Calculated properties

the study of adsorption in HSE06+D4 (starting from r2SCAN's structures) predicts that the (0001) surface of LiAg3Au3 (space group P63/m) has an adsorption energy of COOH by HSE06+D4 of -0.78 eV, an adsorption energy of COOH less that of HCOO by HSE06+D4 of 0.68 eV and an adsorption energy of HCOO by HSE06+D4 of -1.46 eV.
the study of adsorption in HSE06+D4 (starting from r2SCAN's structures) predicts that the Cu₄LaSr(1 0 2) surface (space group No. 47) has an adsorption energy of COOH by HSE06+D4 of -1.74 eV, an adsorption energy of COOH less that of HCOO by HSE06+D4 of 1.53 eV and an adsorption energy of HCOO by HSE06+D4 of -3.27 eV.